amorphous GaZnO_x (Ga/Zn = 1/5), O atom (bonded to 1 Ga and 3 Zn; 3.01 Å from the defect) at an O vacancy holding one H (charge +1; as H on metal; the missing O was bonded to 1 Ga and 3 Zn; nearest metals Ga at 1.8 Å, Zn at 2.0 Å, Zn at 2.5 Å, Zn at 2.7 Å and Ga at 3.2 Å) | LAK on r2SCAN geometries (remark: such values missed their lab check; a learned potential made the glass) | C_Q (e²qQ/h) of ¹⁷O: 3.66 MHz
unmodified aluminum (111), ordered monolayer of the thiol C11H24S (R-SH → RS* + ½ H2, R = undecyl), 4.15 molecules/nm², 2 per cell | BEEF-vdW on rev-vdW-DF2 geometries (remark: this kind of calculation missed its lab check; such changes were mostly too negative; a thicker slab binds a little more weakly) | work function shift relative to the uncoated surface: -0.75 eV
amorphous InZnO_x (In/Zn = 2/1), In atom (neighbours O at 2.16, 2.23, 2.23, 2.27 and 2.31 Å; H at 1.86 Å; nearest metal Zn at 3.19 Å; 1.86 Å from the defect) at an O vacancy holding two H (charge +2; as one H on metal and a hydroxyl; the missing O was bonded to 2 In and 2 Zn; nearest metals Zn at 2.2 Å, In at 2.2 Å, Zn at 2.3 Å, In at 2.6 Å and In at 2.9 Å) | LAK on r2SCAN geometries (remark: such values missed their lab check, which had only other elements; a learned potential made the glass; includes a lasting rearrangement of the glass) | C_Q(¹¹⁵In): -180 MHz | quadrupolar asymmetry: 0.83
amorphous Si2N2O with NH2, OH and NH surface densities of 1.7, 3.4 and 3.4 nm⁻², respectively, etch step (*N)(*O)2Si(OH) + H2O(g) → (*N)(*O)Si(OH)2 + *OH (H2O breaking the Si-O back bond, with a neighbouring group of the surface as the proton's relay), reaction site: Si, initial bonds to O: 1.62, 1.63 and 1.63 Å, to N: 1.71 Å, bond broken: 1.63 Å, cell area: 1.18 nm² | r2SCAN+rVV10 (remark: its edge-sharing tetrahedra may be unusually reactive; one patch of a glass that a learned potential made; one site of one small amorphous model; the surface is metastable, as it has a lower form) | out-of-plane dipole change per cell with the reaction products still adsorbed (relative to the surface before reaction, positive outwards): 0.18 e Å
hexagonal lanthanum(III) oxide, complex of a Si atom occupying a La lattice site and a N atom occupying an O lattice site, charge +3, spin 1/2, on the O site with 4 La at a mean 2.39 Å, about C1 symmetry, nucleus: N with 1 O at 1.36 Å, 1 Si at 1.82 Å and 2 La at 2.71 to 3.01 Å, part of the defect and with the most spin | HSE06 | p-orbital spin population in the atom's PAW sphere: 0.424 electrons
bare α-Al2O3(0001), reaction AlCl3(THF)* + THF(g) → AlCl3(THF)2* at a top Al atom (originally bonded to 3 O), 1.37 nm² cell | RPBE//r2SCAN+rVV10 (remark: not checked against measurements; a state may be metastable; crowded by its periodic images) | ΔE of ligand uptake: 0.33 eV
Ru(CO)4 adsorbed on NH-precovered Ru(0001) with 7.9 NH per nm², in-plane cell area 1.02 nm² | RPBE//rev-vdW-DF2 (remark: the same calculation in rev-vdW-DF2 missed its lab check on clean surfaces; a ligand is bound by another atom than usual; the layer rearranges into a higher form than its reference, and a lower one may exist) | surface binding energy of the adsorbate, Eb (negative if bound): -0.81 eV
gas-phase dissociative ionization e⁻ + InMe2(iPr-amd) → InMe2⁺ + iPr-amd + 2 e⁻, iPr-amd: N,N'-diisopropylacetamidinato | ωB97M-V//ωB97X-D3(BJ) (remark: not checked against measurements) | thermodynamic energy threshold E_thr at 0 K: 9.59 eV
oxygen vacancy in amorphous In–Ga–Zn–O (In:Ga:Zn = 2:3:1), structure 8, 174 atoms per cell | HSE06 (relaxed in HSE06) + transition-state theory with r2SCAN prefactors (remark: a learned potential made the glass; not checked against measurements; corrected for the glass's own relaxation) | log D (base 10, D in cm²/s) at 100 °C with EF pinned at the CBM and trapping in the 0 charge state: -16.3 | log D (base 10, D in cm²/s) at 200 °C with EF pinned at the CBM and trapping in the 0 charge state: -13.3 | log D (base 10, D in cm²/s) at 300 °C with EF pinned at the CBM and trapping in the 0 charge state: -11.3 | log D (base 10, D in cm²/s) at 400 °C with EF pinned at the CBM and trapping in the 0 charge state: -10.0
clean Ge(100)-p(2×2) with buckled dimers, band of the antisymmetric deformation of CH3 bonded to N (4 modes per cell) at the reacting site after the step SiMe3(NMe2) → SiMe3* + NMe2*, in-plane cell area of 1.3 nm² | r2SCAN+rVV10 (remark: not checked against measurements; the product may have lower forms) | IR intensity per cell with the field normal to the surface: 4.1 km/mol
aqueous-phase [Pt(HSO4)(H2O)3]+, square planar, singlet, ligand bound by 1 sulfuryl O, protonated at sulfuryl O; ligand, in any protonation state: sulfate | B3LYP-D4/C-PCM with 12 explicit outer waters | mean d(Pt–Osulfuryl): 2.042 Å | mean bond length ⟨Pt–Ow⟩: 2.045 Å | hydrogen-bond number NHB (donor: solute, acceptor: outer waters): 6 | hydrogen-bond number NHB (donor: outer waters, acceptor: solute): 3
wurtzite GaN (space group P63mc), Li on Ga's site next to interstitial F, net spin 1 μB at charge 0 and 0 μB at charge -1 | r2SCAN (remark: the same atoms are lower as another defect) | ΔQ (0/-1): 1.71 amu^½ Å | largest atomic displacement between the 0 and -1 charge states: 0.18 Å
single antimony adatom on a bare InAs(110) surface | r2SCAN+rVV10 | distance to the closest As atom at the energetically most favorable site: 2.72 Å | vertical adatom height in the most favourable adsorption site, referenced to the clean surface's outermost atom: 0.93 Å | Bader charge in the most favourable adsorption site: -0.04 e | absolute Hirshfeld spin moment of the adatom at its most stable site: 0.63 Bohr magnetons
reaction Pt(CH3)2(CO)2* → Pt(CH3)(CO)2* + CH3* on Si-terminated PtSi(011) (axes b < a < c) precovered with 3.8 CH3 per nm², in-plane cell area 1.58 nm² | RPBE//rev-vdW-DF2 (remark: the reactant is unbound in this method, so this means little) | forward barrier Ea,fwd, referenced to the adsorbed reactant: 0.53 eV
Pd monomer at a close-packed step on Pt(100) | transition-state theory on PBEsol with r2SCAN+rVV10's prefactor (remark: the same calculation in r2SCAN+rVV10 missed its lab check on barriers) | per-path rate constant for interlayer hopping down the step at 25 °C: 7.2e-07 s⁻¹ | per-path rate constant for interlayer hopping down the step at 100 °C: 0.0040 s⁻¹ | per-path rate constant for interlayer hopping down the step at 250 °C: 72 s⁻¹ | per-path rate constant for interlayer hopping down the step at 400 °C: 17000 s⁻¹
baddeleyite-type hafnium dioxide, complex of a S atom occupying an O lattice site and a Mg atom occupying a Hf lattice site, charge +1, spin 1/2, on the O site with 3 Hf at a mean 2.08 Å, about C1 symmetry, nucleus: Mg with 6 O at 2.00 to 2.47 Å and 1 S at 2.43 Å, part of the defect, 2.43 Å from the atom with the most spin | DD-PBE0 on HSE06 geometries (remark: this charge is never the stable one; the isotropic part lacks core polarization) | isotropic part of the ²⁵Mg hyperfine tensor: 1.14 MHz | axial component b of the ²⁵Mg hyperfine tensor (A∥ = A_iso + 2b): -0.17 MHz
short-circuited TaN(111)/Hf0.5Zr0.5O2(001)/TaN(111) capacitor with a polar Pca2_1 film and Ta-terminated electrodes, 8 cation planes thick, ordered alloy, rock-salt TaN strained to fit the film, abrupt single-domain model, polarization counted from cubic fluorite, with 1/2 O added and 1/2 H added for each outermost cation at its top interface | PBEsol on r2SCAN+rVV10 geometries (remark: not checked against measurements; an electrode reconstructed; a band edge may be pinned at the Fermi level) | difference in average electron barrier height of the two interfaces (polarization up minus down): 0.09 eV
HfZrO4 (space group Pc), C on O's site next to Y on Zr's site, polar orthorhombic phase, Hf and Zr in alternate (001) planes, charge -1, at a 4-fold site of O, C1 symmetry, local vibrational mode: the only one, an asymmetric Hf-C-Zr stretch | r2SCAN | fraction of the mode's kinetic energy localized on the defect's C atom: 0.84
transition state of the gas-phase ligand exchange Ir(cod)Cp + AlH3 → IrH(cod) + AlH2Cp, singlet path, step 1 of 2; cod: 1,5-cyclooctadiene | ωB97X-D3(BJ) | separation of the aluminum and carbon atoms between which the reaction forms a bond: 2.32 Å | MBO of the Al–C bond that forms in the reaction: 0.41
unmodified tantalum (110), ordered monolayer of the alcohol C12H26O (R-OH → RO* + ½ H2, R = dodecyl), 5.21 molecules/nm², 2 per cell | r2SCAN+rVV10 on rev-vdW-DF2 geometries (remark: this kind of calculation missed its lab check; such changes were mostly too negative) | work function shift relative to the uncoated surface: -2.72 eV
elemental silicon (space group Fd-3m), substitutional V on the Si site at a perfect 60° dislocation, Burgers vector 1/2⟨110⟩, line along ⟨110⟩, glide plane (111), core structure: glide set, with a 5/7 ring and its core atoms paired along the line, one defect per 15.4 Å of line | r2SCAN (remark: not checked against measurements) | charge transition level ε(0/-1) in the bulk, relative to the VBM: 0.10 eV
interstitial O in amorphous Ga-Zn oxide (Ga:Zn = 1:2), at a site where it rests at charge 0 as a peroxide ion, with O bonded to Ga at 1.86 Å, Zn at 2.09 Å, and O bonded to Zn at 1.91 Å, Zn at 2.12 Å | HSE06 (relaxed in HSE06) (remark: a learned potential made the glass; not checked against measurements, and a related check on crystals missed; one site in one model; includes a lasting rearrangement of the glass; a lower form of another sort isn't counted) | (0/−) CTL below the CBM: 1.07 eV | (−/2−) CTL below the CBM: 1.71 eV | acceptor ionization energy (0/−): 1.73 eV | (−/2−) CTL above the VBM: 1.09 eV
hydroxylated (101) surface of α-cristobalite SiO2 with 4.9 single silanol groups nm⁻², etch step (*O)SiF3 + HF(g) + NH3(g) → *OH + NH3(g) + SiF4(g) (HF breaking the last Si-O back bond, with NH3 as the proton's relay; once the site has reacted with 2 HF), surface area of 1.63 nm² per cell | RPBE//r2SCAN+rVV10 (remark: r2SCAN+rVV10 missed its lab check on barriers; a higher saddle may lie on the way; a lower path may exist) | barrier height measured from the initial state of the reaction path: 0.95 eV | ETS relative to the separated reactants: 0.04 eV | Ea,rev (from the adsorbed products): 0.46 eV | overall barrier including desorption (largest rise from any state to a later one): 0.95 eV
MgZn7Se8 (space group F-43m), Pb on Zn's site, an ordered alloy, on the 4b site with 4 Se neighbours at a mean 2.47 Å | r2SCAN with HSE06 band edges | 0–0 transition energy for electron capture starting from charge state +1: 1.51 eV | relaxation energy for electron capture in charge state +1: 0.26 eV | mean phonon energy of the q → q − 1 electron-capture transition with q = +1: 22 meV | lower-bound Huang-Rhys factor for capture of an electron by the defect with charge +1: 11.9 | classical barrier for nonradiative electron capture in the +1 charge state: 1.48 eV | PL FWHM (300 K, electron capture, initial charge +1): 0.28 eV
gas-phase TiF4 + GeH2 → Ti(GeH2F)F3 insertion intermediate, singlet, not on the pathway, new bonds present alongside those to be cleaved | ωB97X-D3(BJ) | Ti–F distance (bond broken in the reaction): 1.99 Å | Ti-F MBO (bond broken on reaction): 0.44 | separation of the titanium and germanium atoms between which the reaction forms a bond: 2.71 Å | MBO of the Ti–Ge bond that forms in the reaction: 0.45 | separation of the germanium and fluorine atoms between which the reaction forms a bond: 1.97 Å | MBO of the Ge–F bond that forms in the reaction: 0.45
oxygen vacancy near the GeO2/Ge(001) interface, 5.1 Å into the amorphous GeO2 from interface 2, total charge 0, reaction: Ge-Ge + a free H atom → Ge• + H-Ge, or a bridge of H | r2SCAN+rVV10 (remark: one path at one site in one model; a doubtful saddle; may include a change elsewhere in the stack; no saddle lies above both ends; not checked against measurements) | energy of the transition state relative to the final state: 2.15 eV
GaP (F-43m) with O on 1.56% of the P sites (3.9×10²⁰ cm⁻³), periodic array of neutral dopants, at the undoped r2SCAN lattice, no spin-orbit coupling | TASK on r2SCAN geometries (remark: not checked against measurements) | computed VBM-referenced mean energy of the in-gap impurity band (IB) for minority spin: 1.86 eV | computed minority-spin in-gap impurity band minimum (energy above the VBM): 1.45 eV | computed in-gap impurity band (IB) upper edge for minority spin (VBM = 0): 1.99 eV | occupancy of the minority-spin in-gap impurity band: 5 % | degree of localisation on O of the minority-spin impurity band in the gap: 8 % | contribution from the neighbours of O to the impurity band in the band gap (minority spin): 37 %
baddeleyite (zirconium oxide), As atom occupying a Zr lattice site, net spin moment: 1 μB for charge 0, 0 μB for charge -1 | DD-r2SCAN (remark: one charge is never the lowest (negative U); such barriers missed their lab check, and real ones can be far lower) | classical activation energy for electron capture at charge 0, from the CC diagram: 1.01 eV | Marcus-theory energy barrier to electron capture, initial charge 0: 1.38 eV
H2O2 adsorbed on (111)-oriented rhodium after prior adsorption of 1.9 C₅H₅ groups per nm², in-plane cell area 1.57 nm² | RPBE//rev-vdW-DF2 (remark: the same calculation in rev-vdW-DF2 missed its lab check on clean surfaces) | surface binding energy of the adsorbate, Eb (negative if bound): -0.04 eV
O at an interstitial site in amorphous Ga-Zn oxide (Ga:Zn = 5:1 at. ratio), site hosting a peroxide anion at net defect charge 0, cation–O distances 1.98 Å (Ga) and 2.02 Å (Zn) for one atom, 1.89 Å (Ga) and 2.06 Å (Zn) for the other, electron chemical potential at the CBM, ½O2 reference state | HISS (remark: a learned potential made the glass; not checked against measurements, and a related check on crystals missed; a single hole may be bound too weakly; one site in one model) | formation energy in charge state -1: -0.76 eV
rhombohedral perovskite lanthanum aluminum oxide, Sb atom occupying an Al lattice site, charge +2, atom: O with 1 Al at 1.93 Å, 1 Sb at 1.95 Å and 4 La at 2.54 to 3.04 Å, 1.9 Å from the defect | PBEsol ΔSCF on r2SCAN geometries (remark: such values missed their lab check) | O 1s XPS chemical shift relative to the defect-free host: 1.09 eV
molybdenum hemicarbide (space group Pbcn), isotypic with ζ-Fe2N, a < c < b, shear on (010) toward [001], fully relaxed except for the applied shear | RPBE | true shear stress at a shear strain of 1.4%: 1.99 GPa | true shear stress at a shear strain of 3.5%: 4.94 GPa | true shear stress at a shear strain of 7%: 9.48 GPa | true shear stress at a shear strain of 10.5%: 13.2 GPa | true shear stress at a shear strain of 14%: 15.9 GPa | true shear stress at a shear strain of 17.5%: 17.8 GPa